At the HSE06 ΔSCF on r²SCAN+rVV10 geometries level, a C atom (bonded to 3 C) of intact adsorbed Ru(EtCp)2 on pristine Si$_{0.5}$Ge$_{0.5}$(100) with buckled dimers in a p(2×2) arrangement (coverage 0.82 per nm²) (remark: its lab check passed, but had no case like this; one random arrangement of the alloy; partly dissociated, with a bond stretched by over 18%; less sure, as electrons probably drifted into a level that the hole pulls down) shows a binding energy E$_{b}$ of the carbon 1s level with respect to the vacuum level of the surface without adsorbates (calibrated to one measured line) of 289.24 eV.
According to r²SCAN ΔSCF on r²SCAN+rVV10 geometries, a W atom (in C10H24N3W; bonded to 3 N, and to 3 N and Al of the surface) of reacted W(NtBu)2(NMe2)2 (split into C10H24N3W (on Al and N) and C2H6N (on Al)) on clean AlN(10$\bar{1}$0) surface (coverage 0.59 per nm²) (remark: its lab check passed, but had no case like this; its calibration, in a metal, may not carry over; other products may be lower; less sure, as electrons probably drifted into a level that the hole pulls down; less sure for a transition metal in a compound) has a binding energy E$_{b}$ of the tungsten 4f7/2 level with respect to the vacuum level of the surface without adsorbates (calibrated to one measured line) of 38.98 eV.
At the r²SCAN on HSE06 geometries level, a pair made of Ba at the Hf position and Ti at the Hf position in monoclinic hafnia (P2$_{1}$/c) (charge -3, spin 1/2, about C1 symmetry, nucleus: Ti with 6 O at 1.83 to 2.24 Å, part of the defect and with the most spin) shows a net spin within the atom's Voronoi cell of 0.884 electrons.
At the TASK level, H interstitial near the interfaces of ZrO$_{2}$ on SiO$_{2}$ on Si(001) (0.7 Å into the amorphous SiO2 from interface 2, the first interface of SiO2 with ZrO2, bonded to 1 O at charge +1, bonded to 2 Zr at charge -1) (remark: one site in one model; one charge is only metastable; the H stays a proton, with its electrons on the stack's own atoms; the same calculation in HSE06 missed its lab check) shows a (+1/0) charge transition level above the Si VBM of 1.22 eV.
According to r2SCAN, N on O's site near the interface of amorphous Al2O3 on amorphous In3GaZn2O8 (6.9 Å into the amorphous In3GaZn2O8 from interface 1, at a site bonded to 1 Ga + 1 In + 2 Zn, Fermi level at the VBM of amorphous In3GaZn2O8, against N2 molecules and O2 molecules) (remark: one site in one model; includes a wider rearrangement of the stack; not converged with the cell's size; its depth differs with its charge; not checked against measurements) has an E$_{form}$(q = +4) of 1.11 eV.
At the DD-PBE0 on HSE06 geometries level, a pair made of As at the N position and H in an interstitial position in gallium(III) nitride (charge 0, spin 1/2, about Cs symmetry, nucleus: Ga with 1 H at 1.82 Å and 3 N at 1.96 to 1.97 Å, with the most spin) (remark: this charge is never the stable one; the isotropic part lacks core polarization) shows a Fermi contact term for ⁶⁹Ga of 2309 MHz and a b(⁶⁹Ga) (axial hf term, A∥ = a + 2b) of 96.9 MHz.
According to r²SCAN with HSE06 band edges, Cr at the C position in silicon carbodiimide nitride (Aea2) (with chemical potentials relative to the elements of -1.75 eV for Cr and 0 eV for C) (remark: the host itself is unstable; the chemical potentials are unsure; not converged with the cell's size; an unsure finite-size correction; not checked against measurements) has an E$_{f}$(q = -3, E$_{F}$ = E$_{VBM}$) of 17.16 eV and an E$_{f}$(q = -4, E$_{F}$ = E$_{VBM}$) of 23.17 eV.
According to HSE06 at r²SCAN's lattice, a pair made of Mg at the Si position and a C-site vacancy in 4H-silicon carbide (4H polytype, charge 0, Cs symmetry) has a mean Mg–C distance (defect Mg to 3 C neighbours) of 2.087 Å.